Simulation summary

According to r²SCAN, decohesion between adjacent (10-11) planes in Si3N4 in P63/m (β-Si3N4-type structure, cut between atomic planes 0.26 Å apart, with N outermost on both sides) (remark: on a k-mesh that may miss the band edges) has a calculated band-gap energy at an unrelaxed cleavage opening of 0.15 Å of 4.82 eV, a calculated band-gap energy at an unrelaxed cleavage opening of 0.3 Å of 4.39 eV, a calculated band-gap energy at an unrelaxed cleavage opening of 0.45 Å of 3.82 eV, a calculated band-gap energy at an unrelaxed cleavage opening of 0.6 Å of 3.18 eV, a calculated band-gap energy at an unrelaxed cleavage opening of 0.8 Å of 2.38 eV and a calculated band-gap energy at an unrelaxed cleavage opening of 1.05 Å of 1.53 eV. According to r²SCAN, interstitial H in non-crystalline In-Zn oxide of metal ratio In:Zn = 1:1 (mean value over samples) (remark: a learned potential made the glass; not checked against measurements; the RPA puts such levels lower in energy; some of its traps are shallow in r2SCAN, and may ionise in a larger cell) has a (+1/-1) charge transition level below the conduction band minimum, between the most stable site of each charge state of -0.93 eV.